Calculations on NaInSeS in I212121, orthorhombic with r²SCAN+rVV10 shifted to the HSE06 gap yield a refractive index along the a axis at 589 nm of 2.34, a b-axis refractive index at 589 nm of 2.33 and a refractive index along the c axis at 589 nm of 2.27. Calculations on HTeO3 in Pna21, orthorhombic with r²SCAN+rVV10 shifted to the HSE06 gap yield a refractive index along the a axis at 589 nm of 1.98, a b-axis refractive index at 589 nm of 2.09 and a refractive index along the c axis at 589 nm of 1.99. Calculations on M-yttrium orthotantalate with r²SCAN shifted to the HSE06 gap yield a real part of the refractive index at 589 nm with the electric field 54° off the a axis of 2.03, a b-axis refractive index at 589 nm of 2.04 and a n(589 nm) at 13° from c of 2.13. Calculations on SrBiO(BO3) in C2/m, monoclinic with r²SCAN shifted to the HSE06 gap yield a refractive index at 589 nm nearly normal to the bc plane of 1.99, a n(589 nm) at 5° from c of 2.07 and a b-axis refractive index at 589 nm of 2.09. Calculations on C18H38N4O8 in P-1, triclinic with r²SCAN+rVV10 shifted to the HSE06 gap yield a n(589 nm) at 31° from c of 1.54, a real part of the refractive index at 589 nm with the electric field 44° off the a axis of 1.60 and a real part of the refractive index at 589 nm with the electric field 46° off the a axis of 1.66. With r²SCAN+U shifted to the HSE06 gap, we obtain for Na2WMoO6 in P21/c, monoclinic an index of refraction at 589 nm almost perpendicular to the ab-plane of 2.22, a real part of the refractive index at 589 nm with the electric field 42° off the a axis of 3.10 and a refractive index at 589 nm in a direction 41° from the b axis of 3.13. Calculations on C5H8N4O4 in Cc with r²SCAN+rVV10 shifted to the HSE06 gap yield a n(589 nm) at 26° from c of 1.56, a b-axis refractive index at 589 nm of 1.64 and a real part of the refractive index at 589 nm with the electric field 45° off the a axis of 1.79. With r²SCAN shifted to the HSE06 gap, we obtain for strontium tellurate in Pbcn, orthorhombic a refractive index along the a axis at 589 nm of 1.77, a b-axis refractive index at 589 nm of 1.82 and a refractive index along the c axis at 589 nm of 1.80. Calculations on TlBiNiCl6 in P312, trigonal with r²SCAN+U+rVV10 shifted to the HSE06 gap yield an ordinary refractive index at 589 nm of 2.03 and a refractive index along the c axis at 589 nm of 2.00. Calculations on NH4AuWSe4 in I-4, tetragonal with r²SCAN+rVV10 shifted to the HSE06 gap yield an ordinary refractive index at 589 nm of 4.41 and a refractive index along the c axis at 589 nm of 4.29. Calculations on V2O3F3 in P1, triclinic with r²SCAN+U shifted to the HSE06 gap yield a refractive index at 589 nm in a direction 35° from the b axis of 1.90, a real part of the refractive index at 589 nm with the electric field 35° off the a axis of 2.30 and a n(589 nm) at 43° from c of 2.39. Calculations on BiPaO4 in I41/amd, tetragonal with r²SCAN shifted to the HSE06 gap yield an ordinary refractive index at 589 nm of 2.51 and a refractive index along the c axis at 589 nm of 2.48. With r²SCAN shifted to the HSE06 gap, we obtain for SrPbCdO2Cl2 in Cm, monoclinic an index of refraction for 589 nm light polarized perpendicular to the bc-plane of 2.01, a refractive index along the c axis at 589 nm of 2.02 and a b-axis refractive index at 589 nm of 2.05. Calculations on Mn3Cr2O8 in C2/m, monoclinic with r²SCAN+U shifted to the HSE06 gap yield a n(589 nm) at 20° from c of 2.26, a real part of the refractive index at 589 nm with the electric field 25° off the a axis of 2.51 and a RI (λ = 589 nm, close to the ac-plane normal) of 2.62. With r²SCAN+rVV10 shifted to the HSE06 gap, we obtain for magnesium fluorosulfate in P-3, trigonal an ordinary refractive index at 589 nm of 1.53 and a refractive index along the c axis at 589 nm of 1.47. Calculations on Rb3AcO3 in Imma, orthorhombic with r²SCAN+rVV10 shifted to the HSE06 gap yield a refractive index along the a axis at 589 nm of 1.86, a b-axis refractive index at 589 nm of 1.82 and a refractive index along the c axis at 589 nm of 1.90. Calculations on C30H24CoN4O8 in P-1 with r²SCAN+rVV10 shifted to the HSE06 gap yield a real part of the refractive index at 589 nm with the electric field 52° off the a axis of 1.54, a n(589 nm) at 50° from c of 1.87 and a refractive index at 589 nm in a direction 48° from the b axis of 2.08. Calculations on CsLuSe2 in P63/mmc with r²SCAN+rVV10 shifted to the HSE06 gap yield an ordinary refractive index at 589 nm of 2.47 and a refractive index along the c axis at 589 nm of 2.40. With r²SCAN+rVV10 shifted to the HSE06 gap, we obtain for dipotassium hexabromorhenate in C2/m, monoclinic a refractive index along the c axis at 589 nm of 2.08, a b-axis refractive index at 589 nm of 2.08 and an index of refraction for 589 nm light polarized perpendicular to the bc-plane of 2.10. Calculations on Rb2HgCdCl6 in I4/m, tetragonal with r²SCAN+rVV10 shifted to the HSE06 gap yield an ordinary refractive index at 589 nm of 1.91 and a refractive index along the c axis at 589 nm of 1.90. With r²SCAN+rVV10 shifted to the HSE06 gap, we obtain for Na2RaP2 in I4/mmm, tetragonal an ordinary refractive index at 589 nm of 2.78 and a refractive index along the c axis at 589 nm of 3.03. With r²SCAN shifted to the HSE06 gap, we obtain for CsAsTeO6 in P312, trigonal an ordinary refractive index at 589 nm of 1.77 and a refractive index along the c axis at 589 nm of 1.71. Calculations on potassium pentafluorobismuthate(III) in Pnma, orthorhombic with r²SCAN shifted to the HSE06 gap yield a refractive index along the a axis at 589 nm of 1.57, a b-axis refractive index at 589 nm of 1.58 and a refractive index along the c axis at 589 nm of 1.59. Calculations on Li3SmBi2S6 in C2/m, monoclinic with r²SCAN shifted to the HSE06 gap yield an index of refraction at 589 nm for light polarized perpendicular to the ab-plane of 2.94, a refractive index along the a axis at 589 nm of 3.11 and a b-axis refractive index at 589 nm of 3.12.